First-principles data

formula; symmetry; system; functional; remark; result
Cd2GeAs4; Pnma; Mn-on-Ge substitution, substitution level 1/4; DFT-HSE06; doubtful: the moment doesn't fit the electron count, so bands are partly filled on this k-mesh; "calculated gap between filled and empty levels 0.000 eV; net spin moment of the cell 3.5 μB; largest spin moment on one atom 4.213 μB"
Ti5Mo2C7; R-3m; -; PET-OMAD-S (machine-learned potential); -; formation energy -0.67 eV per atom